First-principles data

crystal; space group; functional; remark; result
PrEuTiO4; P-1; r2SCAN+U; -; "crystallographic density D_x 6.81 g/cm3; formation energy ΔE_cp relative to the most competing phases 63 meV per atom"
Mo7C2; Cmcm; r²SCAN; -; V/N 14 Å^3/atom
Fe2VO5; P4122; r2SCAN+U; -; "shear elastic modulus 50 GPa; modulus of elasticity 136 GPa"
Y2Sc2ZrP3; P21/c; r²SCAN; -; "crystallographic density D_x 4.65 g/cm3; formation energy ΔE_cp relative to the most competing phases 70 meV per atom; cohesive energy of the solid 5.34 eV/atom; DOS(E_F) 0.56 per eV per atom"
HfTaCrMn2SiH3; Cm; r²SCAN; -; "shear elastic modulus 101 GPa; modulus of elasticity 245 GPa"
MgSi2CN2; Cc; r²SCAN; -; "shear elastic modulus 133 GPa; modulus of elasticity 328 GPa"
Cu2AsF; Cmcm; r2SCAN+rVV10; -; V/N 14 Å^3/atom
V3Ni20B6; Fm-3m; r²SCAN; the magnetic order is undecided; "largest atomic magnetic moment 0.25 μB; magnetisation μ_0M 0.05 T; magnitude of the spin polarization at the Fermi level 4 %; E(lowest non-FM order) − E(FM) 0.0 meV per magnetic atom"